Hf<sub>2</sub>ZrC<sub>2</sub>F<sub>2</sub> (space group No. 166) was studied in DFT (r2SCAN), where its D<sub>calc</sub> equals 9.22 g/cc, its cohesive energy of the solid equals 7.10 eV per atom and its total DOS at the Fermi energy equals 0.184 per eV per atom. Within DFT (r2SCAN), TiSi<sub>2</sub>P<sub>2</sub>SeS (space group No. 62) is found to have a D<sub>calc</sub> of 3.15 g/cc, an energy above the lowest-energy combination of other phases of 402 meV per atom, a cohesive energy of the solid of 4.06 eV per atom and a total DOS at the Fermi energy of 0.22 per eV per atom. ScInN<sub>2</sub> (scandium indium nitride) (space group No. 166) was studied in DFT (r2SCAN), where its D<sub>calc</sub> equals 6.50 g/cc, its energy above the lowest-energy combination of other phases equals 117 meV per atom and its cohesive energy of the solid equals 5.02 eV per atom. Within DFT (r2SCAN), AuCrTe4 (space group P21/c) is found to have a D<sub>calc</sub> of 7.95 g/cc, an energy above the lowest-energy combination of other phases of 94 meV per atom, a cohesive energy of the solid of 2.83 eV per atom and a total DOS at the Fermi energy of 0.26 per eV per atom. Within DFT (r2SCAN), ZrPtGe (space group P-6m2) is found to have a D<sub>calc</sub> of 9.83 g/cc, an energy above the lowest-energy combination of other phases of 428 meV per atom, a cohesive energy of the solid of 5.77 eV per atom and a total DOS at the Fermi energy of 0.50 per eV per atom. BiCu23GaAs7S32 (space group P-42m) was studied in r²SCANh, where its D<sub>calc</sub> equals 4.60 g/cc. Sm2ScSi2 (space group P4/mbm) was studied in DFT (r2SCAN), where its D<sub>calc</sub> equals 5.72 g/cc, its energy above the lowest-energy combination of other phases equals -20 meV per atom and its total DOS at the Fermi energy equals 0.53 per eV per atom. ScHfO3F (space group P21/c) was studied in DFT (r2SCAN), where its D<sub>calc</sub> equals 7.01 g/cc, its energy above the lowest-energy combination of other phases equals 2 meV per atom and its cohesive energy of the solid equals 7.24 eV per atom. Y<sub>4</sub>Hf<sub>5</sub>N<sub>10</sub> (yttrium hafnium nitride) (space group No. 10) was studied in DFT-LDA, where its D<sub>calc</sub> equals 9.31 g/cc, its energy above the lowest-energy combination of other phases equals 56 meV per atom and its total DOS at the Fermi energy equals 0.20 per eV per atom. Within DFT (r2SCAN), L21 Pd<sub>2</sub>HfSn is found to have a D<sub>calc</sub> of 12.00 g/cc, an energy above the lowest-energy combination of other phases of 59 meV per atom, a cohesive energy of the solid of 5.16 eV per atom and a total DOS at the Fermi energy of 0.38 per eV per atom. InHf4S8 (space group R-3m) was studied in DFT (r2SCAN), where its D<sub>calc</sub> equals 5.22 g/cc, its energy above the lowest-energy combination of other phases equals 23 meV per atom, its cohesive energy of the solid equals 5.60 eV per atom and its total DOS at the Fermi energy equals 0.32 per eV per atom. Pd<sub>2</sub>CuAg intermetallic (space group No. 194) was studied in DFT (r2SCAN), where its D<sub>calc</sub> equals 10.84 g/cc, its energy above the lowest-energy combination of other phases equals 33 meV per atom, its cohesive energy of the solid equals 3.80 eV per atom and its total DOS at the Fermi energy equals 0.48 per eV per atom. In the lab, NbC (Fm-3m) shows a density of 7.6 g/cm³ (rock-salt) and a cohesive energy of 1570 kJ/mol (B1). Within DFT (r2SCAN), rock-salt NbC (space group Fm-3m) is found to have a D<sub>calc</sub> of 7.74 g/cc, an energy above the lowest-energy combination of other phases of 5 meV per atom, a cohesive energy of the solid of 7.66 eV per atom and a total DOS at the Fermi energy of 0.35 per eV per atom. Co<sub>3</sub>Pt intermetallic (space group No. 11) was studied in DFT (r2SCAN), where its D<sub>calc</sub> equals 12.75 g/cc, its cohesive energy of the solid equals 4.99 eV per atom and its total DOS at the Fermi energy equals 0.812 per eV per atom. Within DFT (r2SCAN), Be<sub>8</sub>PbGe<sub>7</sub>P<sub>16</sub> (space group No. 81) is found to have a D<sub>calc</sub> of 3.72 g/cc, an energy above the lowest-energy combination of other phases of 37 meV per atom and a cohesive energy of the solid of 3.88 eV per atom. Within DFT (r2SCAN), Ir<sub>6</sub>In<sub>2</sub>PbB<sub>3</sub> (iridium indium lead boride) (space group No. 189) is found to have a D<sub>calc</sub> of 14.67 g/cc, a cohesive energy of the solid of 5.93 eV per atom and a total DOS at the Fermi energy of 0.23 per eV per atom. RaNbO3 (space group P63/mmc) was studied in r²SCAN+rVV10, where its D<sub>calc</sub> equals 8.16 g/cc, its energy above the lowest-energy combination of other phases equals 50 meV per atom and its cohesive energy of the solid equals 6.44 eV per atom. ZrSnO<sub>3</sub> (zirconium tin oxide) (space group No. 148) was studied in DFT (r2SCAN), where its D<sub>calc</sub> equals 4.70 g/cc, its energy above the lowest-energy combination of other phases equals 132 meV per atom and its cohesive energy of the solid equals 6.14 eV per atom. Within DFT (r2SCAN), Pd<sub>3</sub>Ge<sub>2</sub> (palladium germanide) (space group No. 62) is found to have a D<sub>calc</sub> of 9.76 g/cc, an energy above the lowest-energy combination of other phases of 35 meV per atom, a cohesive energy of the solid of 4.46 eV per atom and a total DOS at the Fermi energy of 0.26 per eV per atom. Within DFT (r2SCAN), NiFe<sub>2</sub>AsTe<sub>2</sub> (space group No. 11) is found to have a D<sub>calc</sub> of 6.02 g/cc, an energy above the lowest-energy combination of other phases of 90 meV per atom, a cohesive energy of the solid of 3.66 eV per atom and a total DOS at the Fermi energy of 0.43 per eV per atom. When PdBi2 (I4/mmm) is measured, the density is 11.87 g/cm³ (β, X-ray density). beta-PdBi<sub>2</sub> was studied in r²SCAN+rVV10, where its D<sub>calc</sub> equals 11.79 g/cc, its energy above the lowest-energy combination of other phases equals 49 meV per atom, its cohesive energy of the solid equals 3.35 eV per atom and its total DOS at the Fermi energy equals 0.42 per eV per atom. Within hybrid DFT (HSE06), ZnNi<sub>9</sub>O<sub>10</sub> (zinc nickel oxide) (space group No. 2) is found to have a D<sub>calc</sub> of 6.83 g/cc and an energy above the lowest-energy combination of other phases of 16 meV per atom. Lu<sub>7</sub>Pt<sub>16</sub>Cu<sub>8</sub>Be intermetallic (space group No. 44) was studied in DFT (r2SCAN), where its D<sub>calc</sub> equals 16.09 g/cc, its energy above the lowest-energy combination of other phases equals 55 meV per atom, its cohesive energy of the solid equals 5.72 eV per atom and its total DOS at the Fermi energy equals 0.16 per eV per atom. Within r²SCAN+rVV10, Mg<sub>3</sub>SiTe (space group No. 166) is found to have a D<sub>calc</sub> of 2.95 g/cc, an energy above the lowest-energy combination of other phases of 37 meV per atom and a cohesive energy of the solid of 3.05 eV per atom.